Calculated properties

substitutional Sn on the Ir site at the Σ3 (112)[1-10] symmetric tilt grain boundary of CsCl-type IrAl (1 solute atom per 0.88 nm²) was studied in RPBE (remark: not checked against measurements), where its segregation energy from a substitutional site in bulk IrAl (negative if bound) (most stable site) equals -1.44 eV.